Crystal & Space group & System & Method & Thermopower at 600 K for a doping level of 1e+18 cm⁻³ [uV/K] & Thermopower at 600 K for a doping level of 1e+19 cm⁻³ [uV/K] & Thermopower at 600 K for a doping level of 1e+20 cm⁻³ [uV/K] & Thermopower at 600 K for a doping level of 1e+21 cm⁻³ [uV/K] \\
\hline
monoclinic Ba$_{2}$Sb$_{2}$O$_{2}$Se$_{3}$ & C2/m, No. 12 & p-type conduction & HSE06 + SOC & 590 & 394 & 210 & 73 \\
MgGaAlTe3Se & P1 & electrons & r²SCAN + SOC & -490 & -297 & -143 & -66 \\